First-principles data

Within r2SCAN+U, Fe₄CoBi₅O₁₅ (space group P1) is found to have an elastic shear modulus of 31 GPa and an elastic modulus (E) of 81 GPa.